With r2SCAN+rVV10, we obtain for amorphous Si<sub>26.4</sub>Al<sub>8.3</sub>O<sub>65.3</sub> (remark: a learned potential made the glass; the cells have voids) a harmonic vibrational heat capacity per unit mass at 500 K of 0.979 kJ/(kg K) and a harmonic vibrational heat capacity per unit mass at 600 K of 1.04 kJ/(kg K).